| crystal | space group | system | functional | remark | Voronoi atomic spin population ρ [electrons] |
|---|---|---|---|---|---|
| 4H-SiC | #186 | nearest-neighbor B_C–F_i pair, 4H polytype, charge -1, spin 1/2, on the quasi-cubic site of C, about Cs symmetry, nucleus: Si with 1 F at 1.88 Å, 3 C at 1.88 to 1.94 Å and 1 B at 2.03 Å, 2.03 Å from the atom with the most spin, mean of 2 alike | PBEsol on HSE06 geometries | this charge is never the stable one | 0.052 |